Computed values

polar orthorhombic (Pca21) ZrO2 with B on 6.25% of the cation sites and compensating vacancies on 1.56% of the O sites, fully relaxed Zr30B2O63 supercell, one special quasi-random structure
functional: DFT-LDA
remark: not checked against measurements
mean electronic dielectric constant: 5.31

P21/c-phase HfO2 doped with vanadium (12.5% of cation sites), charge-balanced by cation vacancies (3.12% of cation sites), fully relaxed Hf27V4O64 supercell, one special quasi-random structure
functional: DFT-LDA
remark: not checked against measurements
mean electronic dielectric constant: 5.36

polar orthorhombic (Pca21) Hf0.5Zr0.5O2 with Se on 3.12% of the anion sites, fully relaxed Hf16Zr16O62Se2 supercell, one special quasi-random structure
functional: r2SCAN meta-GGA
remark: not checked against measurements
mean electronic dielectric constant: 5.18

polar orthorhombic (Pca21) ZrO2 with Se on 6.25% of the anion sites, fully relaxed Zr32O60Se4 supercell
functional: r2SCAN+rVV10
remark: not checked against measurements
mean electronic dielectric constant: 5.65

polar orthorhombic ZrO2 whose cation sites are 6.25% Y and 3.12% Ce, with 1.56% of the O sites vacant to compensate, fully relaxed Zr29Y2CeO63 supercell, one special quasi-random structure
functional: DFT (PBEsol)
remark: not checked against measurements
mean electronic dielectric constant: 5.50

(In, Ta)-codoped t-Hf0.5Zr0.5O2 (P42/nmc) with dopants on 3.12% and 3.12% of cation sites, respectively, fully relaxed Hf15Zr15InTaO64 supercell, one special quasi-random structure
functional: r2SCAN meta-GGA
remark: not checked against measurements; the cell is held, and may deform if free
mean electronic dielectric constant: 4.91

polar orthorhombic (Pca21) Hf0.25Zr0.75O2 with Ba on 6.25% of the cation sites and compensating vacancies on 3.12% of the O sites, fully relaxed Zr23Hf7Ba2O62 supercell, one special quasi-random structure
functional: r2SCAN meta-GGA
remark: not checked against measurements
mean electronic dielectric constant: 4.88

In-doped tetragonal (P42/nmc) HfO2 with In on 6.25% of cation sites and compensating vacancies on 1.56% of O sites, film constrained in plane to the (111) net of the polar phase, biaxially strained by +2%, own lowest-energy orientation, alloy modeled by one Hf30In2O63 SQS
functional: DFT-LDA
remark: not checked against measurements; the tetragonal cell is distorted, and is tetragonal only on average
mean electronic dielectric constant: 5.10